r²SCAN+rVV10 run on ScPdLaTe3 (P21/m, monoclinic) finished: electrons per atom (filled shells, La 5d) = 2.0, electrons per atom (filled shells, La 4f) = 0.2, band centre from the Fermi level (filled shells, La 4f) = -2.04 eV, electrons per atom (filled shells, Pd 4d) = 9.4, band centre from the Fermi level (filled shells, Pd 4d) = -2.63 eV, electrons per atom (filled shells, Sc 3d) = 1.8
DFT (r2SCAN) run on GaAgLa (Pmma, orthorhombic) finished: electrons per atom (filled shells, La 5d) = 2.1, band centre from the Fermi level (filled shells, La 5d) = -2.01 eV, electrons per atom (filled shells, La 4f) = 0.1, band centre from the Fermi level (filled shells, La 4f) = -1.49 eV, electrons per atom (filled shells, Ag 4d) = 9.8, band centre from the Fermi level (filled shells, Ag 4d) = -5.13 eV
DFT (r2SCAN) run on Ni14TiSi (P4/mmm, tetragonal) finished: electrons per atom (filled shells, Ti 3d) = 3.0, band centre from the Fermi level (filled shells, Ti 3d) = -2.88 eV, electrons per atom (filled shells, Ni 3d) = 8.8, band centre from the Fermi level (filled shells, Ni 3d) = -2.29 eV, electrons per atom (filled shells, Si 3p) = 3.2, band centre from the Fermi level (filled shells, Si 3p) = -5.12 eV
DFT (r2SCAN) run on InMn8Ta3 (P3m1, trigonal) finished: electrons per atom (filled shells, In 5p) = 2.8, band centre from the Fermi level (filled shells, In 5p) = -3.60 eV
DFT (r2SCAN) run on MgCo2Ga (P4/mmm) finished: electrons per atom (filled shells, Co 3d) = 8.0, band centre from the Fermi level (filled shells, Co 3d) = -1.70 eV, electrons per atom (filled shells, Ga 4s) = 1.3, band centre from the Fermi level (filled shells, Ga 4s) = -7.02 eV, electrons per atom (filled shells, Ga 4p) = 2.8, band centre from the Fermi level (filled shells, Ga 4p) = -3.41 eV
DFT (r2SCAN) run on Ir4FeLa2Ge3 (P-4m2, tetragonal) finished: electrons per atom (filled shells, Ir 5d) = 8.1, band centre from the Fermi level (filled shells, Ir 5d) = -3.03 eV, electrons per atom (filled shells, Ge 4s) = 1.4, band centre from the Fermi level (filled shells, Ge 4s) = -9.52 eV, electrons per atom (filled shells, Ge 4p) = 2.8, band centre from the Fermi level (filled shells, Ge 4p) = -4.01 eV
DFT (r2SCAN) run on Zn3Rh3Sb (R-3m, rhombohedral) finished: electrons per atom (filled shells, Sb 5p) = 3.5, band centre from the Fermi level (filled shells, Sb 5p) = -4.91 eV
DFT (r2SCAN) run on In7Mg5Ba (Imm2, orthorhombic) finished: electrons per atom (filled shells, Ba 5p) = 6.0, band centre from the Fermi level (filled shells, Ba 5p) = -13.99 eV, electrons per atom (filled shells, In 5s) = 1.4, band centre from the Fermi level (filled shells, In 5s) = -5.23 eV, electrons per atom (filled shells, In 5p) = 2.5, band centre from the Fermi level (filled shells, In 5p) = -2.79 eV
DFT (r2SCAN) run on Sc3CSb (Cmcm) finished: electrons per atom (filled shells, Sc 3d) = 1.8, band centre from the Fermi level (filled shells, Sc 3d) = -1.95 eV, electrons per atom (filled shells, C 2p) = 3.5, band centre from the Fermi level (filled shells, C 2p) = -2.44 eV, electrons per atom (filled shells, Sb 5s) = 1.6, band centre from the Fermi level (filled shells, Sb 5s) = -9.96 eV
DFT (r2SCAN) run on NaIrS2O8 (C2/m, monoclinic) finished: electrons per atom (filled shells, Ir 5d) = 7.1, band centre from the valence band top (filled shells, Ir 5d) = -2.15 eV, electrons per atom (filled shells, S 3p) = 1.2, band centre from the valence band top (filled shells, S 3p) = -8.12 eV, electrons per atom (filled shells, O 2p) = 4.9, band centre from the valence band top (filled shells, O 2p) = -4.99 eV
r²SCAN+rVV10 run on Nb4InTe4Se4 (R3m, rhombohedral) finished: electrons per atom (filled shells, In 5s) = 1.1, band centre from the valence band top (filled shells, In 5s) = -6.51 eV, electrons per atom (filled shells, In 5p) = 1.8, electrons per atom (filled shells, Nb 4d) = 4.1, band centre from the valence band top (filled shells, Nb 4d) = -2.33 eV, electrons per atom (filled shells, Te 5s) = 1.7
r²SCAN+rVV10 run on Bi2ScCs3 (Ibam, orthorhombic) finished: electrons per atom (filled shells, Bi 6p) = 4.5, band centre from the valence band top (filled shells, Bi 6p) = -1.10 eV